Calculated properties

We ran LAK on r²SCAN geometries on an In atom (bonded to 6 O at 2.07 to 2.52 Å) in amorphous InGaZnO_x (In/Ga/Zn molar ratio 3/1/2) (defect-free, quenched sample 4) (remark: such values missed their lab check, which had only other elements; a learned potential made the glass) and found that its C_Q (e²qQ/h) of ¹¹⁵In is -244 MHz.
When an In atom (bonded to 6 O; 2.78 Å from the defect) at interstitial H (charge -1; as H on metal; nearest metals In at 1.8 Å, Ga at 1.9 Å, In at 2.8 Å, In at 3.0 Å and In at 3.2 Å) in amorphous InGaZnO_x (In/Ga/Zn molar ratio 3/1/1) is calculated with LAK on r²SCAN geometries (remark: such values missed their lab check, which had only other elements; a learned potential made the glass; usually not the lowest form at this charge), the C_Q (e²qQ/h) of ¹¹⁵In is -255 MHz.
We ran LAK on r²SCAN geometries on an In atom (bonded to 5 O at 2.01 to 2.27 Å) in low-density a-InGaZnO₄ model with ρ = 5.53 g·cm⁻³ (defect-free, quenched sample 5) (remark: such values missed their lab check, which had only other elements; a learned potential made the glass) and found that its C_Q (e²qQ/h) of ¹¹⁵In is -252 MHz.
We ran r²SCAN with semicore states on an In atom (bonded to 5 O at 2.05 to 2.28 Å) in amorphous In2O3 (defect-free, quenched sample 2) (remark: such values missed their lab check, which had only other elements; a learned potential made the glass) and found that its C_Q (e²qQ/h) of ¹¹⁵In is -148 MHz.
We ran HSE06 on r²SCAN geometries on an In atom (bonded to 6 O; to 5 O without the defect; 3.80 Å from the defect) at interstitial H (charge -1; as H on metal; nearest metals In at 1.7 Å, In at 2.1 Å, Zn at 2.5 Å, In at 3.2 Å and In at 3.4 Å) in amorphous InGaZnO_x (In/Ga/Zn molar ratio 2/1/1) (remark: such values missed their lab check, which had only other elements; a learned potential made the glass; usually not the lowest form at this charge; includes a lasting rearrangement of the glass; the sign means little, as η is near 1) and found that its C_Q (e²qQ/h) of ¹¹⁵In is 199 MHz.
When an In atom (bonded to 5 O at 2.08 to 2.17 Å) in amorphous In-Ga-Zn oxide (In:Ga:Zn = 5:1:3) (defect-free, quenched sample 2) is calculated with r²SCAN (remark: such values missed their lab check, which had only other elements; a learned potential made the glass; the sign means little, as η is near 1), the C_Q (e²qQ/h) of ¹¹⁵In is -216 MHz and the EFG asymmetry parameter η is 1.
When an In atom (bonded to 4 O and 2 H; to 5 O without the defect; 1.89 Å from the defect) at an O vacancy holding two H (charge 0; as two H on metals; the missing O was bonded to 3 In; nearest metals In at 1.9 Å, In at 2.2 Å, In at 2.3 Å, Zn at 2.9 Å and Zn at 3.2 Å) in amorphous In-Ga-Zn oxide (In:Ga:Zn = 4:2:3) is calculated with HSE06 on r²SCAN geometries (remark: such values missed their lab check, which had only other elements; a learned potential made the glass), the C_Q (e²qQ/h) of ¹¹⁵In is -282 MHz.
We ran HSE06 on r²SCAN geometries on an In atom (bonded to 6 O; 4.00 Å from the defect) at interstitial H (charge -1; as a hydroxyl; nearest metals In at 2.4 Å, In at 2.7 Å, In at 2.7 Å, In at 2.7 Å and In at 2.8 Å) in a-InZnO (In:Zn = 5:1) (remark: such values missed their lab check, which had only other elements; a learned potential made the glass; it may ionize in a larger cell; metals trap two of the electrons, and in HSE06 such forms are almost never as stable as charge +1) and found that its C_Q (e²qQ/h) of ¹¹⁵In is -205 MHz.
We ran r²SCAN on an In atom (bonded to 5 O; 3.71 Å from the defect) at interstitial H (charge -1; as H on metal; nearest metals In at 1.8 Å, In at 2.1 Å, Ga at 2.9 Å, In at 3.6 Å and In at 3.7 Å) in amorphous In-Ga-Zn oxide (In:Ga:Zn = 10:1:1) (remark: such values missed their lab check, which had only other elements; a learned potential made the glass; usually not the lowest form at this charge) and found that its C_Q (e²qQ/h) of ¹¹⁵In is -283 MHz and its EFG asymmetry parameter η is 0.23.
When an In atom (bonded to 5 O and 1 H; to 6 O without the defect; 2.10 Å from the defect) at an O vacancy holding one H (charge +1; as H on metal; the missing O was bonded to 3 In and 1 Zn; nearest metals Zn at 1.9 Å, In at 2.1 Å, In at 2.2 Å, In at 2.4 Å and In at 3.6 Å) in amorphous InGaZnO_x (In/Ga/Zn molar ratio 4/1/1) is calculated with HSE06 on r²SCAN geometries (remark: such values missed their lab check, which had only other elements; a learned potential made the glass; the sign means little, as η is near 1), the C_Q (e²qQ/h) of ¹¹⁵In is 146 MHz.
We ran r²SCAN on an In atom (bonded to 6 O; 2.32 Å from the defect) at an O vacancy (charge 0; the missing O was bonded to 2 In and 2 Ga; nearest metals In at 1.9 Å, Ga at 2.2 Å, In at 2.3 Å, Ga at 2.4 Å and In at 2.9 Å) in amorphous InGaZnO_x (In/Ga/Zn molar ratio 3/2/1) (remark: such values missed their lab check, which had only other elements; a learned potential made the glass) and found that its C_Q (e²qQ/h) of ¹¹⁵In is 162 MHz and its EFG asymmetry parameter η is 0.40.
When an In atom (bonded to 6 O; 2.71 Å from the defect) at interstitial H (charge -1; as a hydroxyl; nearest metals In at 2.6 Å, In at 2.7 Å, Ga at 2.8 Å, In at 2.8 Å and In at 3.0 Å) in a-InGaO (In:Ga = 1:1) is calculated with LAK on r²SCAN geometries (remark: such values missed their lab check, which had only other elements; a learned potential made the glass; the structure isn't a minimum in HSE06; metals trap two of the electrons, and in HSE06 such forms are almost never as stable as charge +1; includes a lasting rearrangement of the glass; the sign means little, as η is near 1), the C_Q (e²qQ/h) of ¹¹⁵In is 225 MHz.
When an In atom (bonded to 6 O; 3.78 Å from the defect) at an O vacancy holding one H (charge +1; as H on metal; the missing O was bonded to 1 In, 1 Ga and 1 Zn; nearest metals Ga at 1.6 Å, Zn at 2.0 Å, In at 2.4 Å, Zn at 3.5 Å and Zn at 3.7 Å) in amorphous InGaZnO_x (In/Ga/Zn molar ratio 2/1/2) is calculated with HSE06 on r²SCAN geometries (remark: such values missed their lab check, which had only other elements; a learned potential made the glass), the C_Q (e²qQ/h) of ¹¹⁵In is 160 MHz.
We ran HSE06 on r²SCAN geometries on an In atom (bonded to 6 O; 3.82 Å from the defect) at an O vacancy holding two H (charge +2; as one H on metal and a hydroxyl; the missing O was bonded to 1 In and 2 Zn; nearest metals Zn at 1.9 Å, In at 2.2 Å, Zn at 2.4 Å, In at 3.1 Å and Zn at 3.6 Å) in amorphous InGaZnO_x (In/Ga/Zn molar ratio 2/1/3) (remark: such values missed their lab check, which had only other elements; a learned potential made the glass) and found that its C_Q (e²qQ/h) of ¹¹⁵In is -79 MHz.
We ran r²SCAN on an In atom (bonded to 5 O at 1.99 to 2.23 Å) in amorphous In-Zn oxide (In:Zn = 1:1) (defect-free, quenched sample 1) (remark: such values missed their lab check, which had only other elements; a learned potential made the glass) and found that its C_Q (e²qQ/h) of ¹¹⁵In is -258 MHz and its EFG asymmetry parameter η is 0.11.